Computed values

DFT (r2SCAN) run on Pd3Tl2Se2 [R-3m] finished: hexagonal lattice constant a = 5.853 Å, c_hex = 15.071 Å
DFT-PBEsol run on P21/c ZrO2 co-doped with 6.25% Y and 6.25% Gd on the cation sublattice, charge-compensated by vacancies on 3.12% of O sites, unstressed, disorder represented by a single Zr28Y2Gd2O62 quasirandom cell finished: one third of the trace of the static dielectric tensor at fixed strain = 20.4, lowest eigenvalue of the clamped static dielectric tensor = 17.5, ε_2^S (static, ε_1^S ≤ ε_2^S ≤ ε_3^S, principal values) = 20.9, ε_max^S (static, largest principal value) = 22.7
DFT (r2SCAN) run on Al1 N1 [P6_3mc], primary knock-on aluminum atom, hexagonal wurtzite lattice, struck atom bound to 4 nitrogen atoms, cell of 192 atoms at 0 K, a single 51.4 eV recoil in the [-0.51 0.89 -0.38 -1] direction, 42° from heading straight for a bonded atom, initial line of flight missing the nitrogen atom 4.3 Å ahead by 0.5 Å (remark: not checked against measurements) finished: trajectory maximum of E_pot − E_pot(perfect crystal) = 36.48 eV
r2SCAN on r2SCAN+rVV10 geometries run on Ir(111), with a quarter layer of O in fcc hollows (2×2), surface O atom (bonded to H, and to Si of the adsorbate; 1.8 Å above the adsorbate-free surface's top heavy atom) beside reacted SiH3Cl (split into ClSi (on Ir and O), 2 × H (on Ir) and OH (with O from the slab, with no bond to the surface)), coverage 0.98 per nm² (remark: other products may be lower) finished: Q_Bader of O (ground state) = -1.43 e, final-state Bader charge of O, including the core-hole charge = -0.91 e
r2SCAN+rVV10 run on amorphous Si3N4, surface groups: 4.3 NH2/nm² + 4.3 NH/nm², SiHCl3 adsorbed, in-plane cell area 1.16 nm² (remark: includes a surface proton's move; one patch of a glass that a learned potential made; the slab has a lower form) finished: change in the surface-normal dipole moment per cell on adsorption, positive if its positive end is on the vacuum side = -0.96 e Å, adsorption-energy ZPE correction = 0.08 eV, adsorption entropy ΔS_ads at 250 °C and 1 bar, harmonic approximation = -189 J/(mol K)
rev-vdW-DF2 run on EtCp* + O* → cyclo[C(CHCH3)CHCHCHCH]* + OH* on Ni(111) (remark: the barrier may be too low, as DFT didn't follow the whole path) finished: d(C–H) at the transition state for the bond being cleaved = 1.44 Å, r(H···O) of the newly forming bond in the transition structure = 1.14 Å, ν‡ (magnitude of the imaginary frequency, fixed slab) = 938 cm⁻¹, q_ads(TS), net Bader charge = -0.95 e, zero-point vibrational energy correction to the forward reaction barrier = -0.17 eV
HSE06 on r2SCAN geometries run on amorphous InGaZnO4 (cooled at 3 K/ps), In atom (neighbours O at 2.04, 2.06, 2.13, 2.17 and 2.27 Å; nearest metal Zn at 3.05 Å; 3.22 Å from the defect) at an O vacancy (charge +1; the missing O was bonded to 1 In and 2 Ga; nearest metals Ga at 1.8 Å, Ga at 2.0 Å, In at 2.5 Å, In at 3.2 Å and Ga at 3.7 Å) (remark: a learned potential made the glass; this form is never the stable one in HSE06) finished: site-projected s spin magnetisation (PAW sphere) = -0.002 electrons, on-site p spin magnetisation within the PAW radius = -0.002 electrons, d-projected spin population within the atomic PAW sphere = 0.000 electrons
r2SCAN+rVV10 run on hydroxylated MgO(111) with 13.1 bridging OH groups nm⁻², reaction O-H* + Hf(NMe2)4 → O-Hf(NMe2)3* + HNMe2 (first ligand exchange), in-plane supercell area 0.91 nm² finished: new Hf-O bond length in the product = 1.99 Å
CCSD(T)//ωB97X-D3(BJ) run on gas-phase electron-impact dissociative ionization MoOClBr + e⁻ → O⁺ + MoClBr + 2e⁻ (remark: not checked against measurements; some of this molecule's thresholds have a large triples correction) finished: 0 K thermochemical limit for the reaction = 20.29 eV
transition-state theory on HSE06-D3(BJ)//r2SCAN+rVV10 run on otherwise clean Si(001)-(2×1) surface, reaction H* + H* → H2(g) (recombinative desorption) at the two atoms of one dimer (Si-H and Ge-H), in-plane supercell area 2.36 nm² (remark: r2SCAN+rVV10 missed its lab check on barriers; a higher saddle may lie on the way; other bonds change too; the surface rearranged as it relaxed) finished: log k (base 10, s⁻¹), 400 °C = -1.2, log k (base 10, s⁻¹), 600 °C = 2.2, log k (base 10, s⁻¹), 800 °C = 4.3, log k (base 10, s⁻¹), 1000 °C = 5.8
optB88-vdW//r2SCAN+rVV10 run on pristine Cu(111), reaction SiH4 → SiH3* + H*, in-plane cell area 0.88 nm² (remark: r2SCAN+rVV10 missed its lab check on barriers; the saddle may be that of another motion) finished: activation barrier relative to the adsorbed state = 0.03 eV, apparent barrier (transition state vs. separated reactants) = -0.05 eV, largest barrier from a minimum on the path itself = 0.09 eV
LDA on r2SCAN+rVV10 geometries run on unsupported (101) nanosheet comprising 5 cationic layers of t-ZrO2 (P42/nmc), indexed to lattice parameters 3.6, 3.6 and 5.2 Å, peroxo groups on both faces, from 4 added O per 45 Å² cell on each (remark: not checked against measurements) finished: E_surf (mean of both faces, relative to the crystal and free O2 at 0 K) = 1.54 J m-2, E_rel w.r.t. monoclinic P21/c bulk and O2(g) at 0 K = 490.7 meV per cation, energy of the parent bulk crystal relative to the bulk monoclinic (P21/c) phase = 54.7 meV per cation, energy of the peroxide-bearing film minus that of the bare film and the O2 consumed, per added O = 0.089 eV, absolute difference in E_vac between the top and bottom surfaces = 0.12 eV
scalar-relativistic r2SCAN run on pair of neutral O and I atoms in vacuum, lowest electronic state found, interaction energy divided by the bare nuclear Coulomb repulsion (remark: not checked against measurements) finished: Coulomb screening factor for atoms 1.1 Å apart = 0.00740, Coulomb screening factor for atoms 1.2 Å apart = 0.00446, Coulomb screening factor for atoms 1.3 Å apart = 0.00245, Coulomb screening factor for atoms 1.4 Å apart = 0.00111, Coulomb screening factor for atoms 1.5 Å apart = 0.000240, Coulomb screening factor for atoms 1.6 Å apart = -0.000302
DFT (r2SCAN) run on Y vacancy on the Y-terminated (010) surface of CrB-type YSi, without reconstruction, thermodynamically most stable termination (remark: not checked against measurements; uses lower magnetic states in which it wasn't relaxed; this ideal face wouldn't be stable in equilibrium) finished: Vineyard pre-exponential factor of the jump rate along [001] = 18 THz, absolute value of the imaginary vibrational frequency at the transition state, along [001] = 2.5 THz
PBEsol ΔSCF on r2SCAN+rVV10 geometries run on α-cristobalite SiO2(101) slab with single (Q3) silanols at a coverage of 4.9 nm⁻², B atom (bonded to 3 Br, and to O of the surface) of intact adsorbed BBr3, θ = 0.61 nm⁻² (remark: not checked against measurements) finished: B 1s chemical shift referenced to the boron atom bonded to 3 Br in the free BBr3 molecule = -0.83 eV
r2SCAN+rVV10//rev-vdW-DF2 run on sublimation 1/2 Hf2(C6H18N4Si)2(NMe2)4(s) → HfC10H30N6Si(g) (C6H18N4Si has SMILES CN(C)[Si]([N-2])(N(C)C)N(C)C), 2 formula units per primitive cell of the P21/c molecular crystal (remark: the same calculation in rev-vdW-DF2 missed its lab check on differences between like compounds) finished: vibrationless sublimation energy Δ_subE at 0 K = 318.4 kJ mol⁻¹, solid-to-gas enthalpy change at 298 K = 314.3 kJ mol⁻¹
PBEsol ΔSCF on r2SCAN geometries run on diamond cubic Si [Fd-3m], Al on Si's site next to interstitial F, charge 0, atom: Si with 1 F at 1.69 Å and 3 Si at 2.33 Å, 1.7 Å from the defect (remark: such values missed their lab check; one k-point can split like atoms by about 0.3 eV; the frozen core may make Si's shifts 10 to 20% too large) finished: Si 2p XPS chemical shift relative to the defect-free host = 1.15 eV
LC-ωPBE-D3(BJ)/SMD//B3LYP-D4 run on the aqueous cleavage of the Si-O bond of Si(OH)2-O in the ring Si(OH)2O(Si(OH)2O) (a cluster model of strained SiO2) by water (helped by H3PO4), 3 further explicit waters, etchant at 1 mol/L, associative path (remark: this method missed its lab check; the change with temperature is unreliable) finished: lg(k/s⁻¹) per bond from Eyring theory at 80 °C and c(etchant) = 1 mol/L = 6.4, lg(k/s⁻¹) per bond from Eyring theory at 160 °C and c(etchant) = 1 mol/L = 5.4
LDA on r2SCAN+rVV10 geometries run on a shorted capacitor of tetragonal (P4mm) KNbO3 (001) between SrO-ended SrMoO3(001) electrodes, 17 cation planes thick, ending in NbO2, cubic perovskite SrMoO3 strained to fit the film, abrupt single-domain model (remark: the same calculation in r2SCAN+rVV10 missed its lab check; sensitive to the k-mesh; carriers spilled into the film in r2SCAN+rVV10, so barriers and fields reflect a pinned band edge, not the interface; rough, as the potential in the film isn't linear; includes any change in the interface's bonding) finished: change in the interfacial barrier E_C − E_F on ferroelectric switching (P away from minus toward the electrode) = 0.01 eV
ωB97M-V with measured sublimation enthalpies run on reaction Mo((CH3)3CN)2Cl2(g) + 4 (CH3)3CNH2(g) → Mo(s) + 6 HCN(g) + 18 CH3(g) + 2 HCl(g) (remark: this method missed its lab check) finished: reaction enthalpy at 298 K = 42.51 eV
PBE0-D3(BJ)/SMD//B3LYP-D4 run on aqueous cleavage of the Si-O bond of Si(CH=CH2)(OH)2-OSiH3 (a cluster model of a low-k film or a silane's monolayer) by HF, associative pathway, 3 additional explicit waters, etchant concentration 1 mol/L (remark: this method missed its lab check) finished: ΔG of the reactant complex vs. separated reactants (25 °C) = 14.5 kJ mol⁻¹, free energy of TS1 with respect to the isolated reactants at 25 °C (Si–F formation with 2 H transfers) = 53.3 kJ mol⁻¹, ΔG of the first intermediate (adduct) vs. separated reactants at 25 °C = 48.2 kJ mol⁻¹, Gibbs energy ΔG of the 2nd intermediate (addition complex) relative to the infinitely separated reactants at 25 °C = 47.2 kJ mol⁻¹, ΔG of the product complex vs. separated reactants (25 °C) = 8.6 kJ mol⁻¹
r2SCAN-D4//ωB97X-D3(BJ) run on gas-phase oxidative addition of H2 to CuCl to form CuH2Cl (remark: the same calculation in ωB97M-V missed its lab check on transition metals' reaction enthalpies; a species has a lower, rearranged form; a species is a high-lying triplet, not what would really form) finished: H(products) − H(reactants) at 298 K = 180.1 kJ mol⁻¹
r2SCAN-D4//ωB97X-D3(BJ) run on gaseous Mn(CO)3, name: tricarbonylmanganese (remark: not checked against measurements; the double hybrid and the other functionals disagree; a ground state's spin is unsure) finished: vertical electron detachment energy of the anion = 1.93 eV
RPBE//rev-vdW-DF2 run on SiClF3 on (131)-oriented C54 TiSi2 with a mixed Si/Ti terminating layer (crystal axes chosen so that a < b < c) (remark: the same calculation in rev-vdW-DF2 missed its lab check) finished: adsorption energy E_ads (negative = bound) = -0.03 eV, energy of formation from HF(g), SiH4(g), HCl(g) and H2(g) = -4.19 eV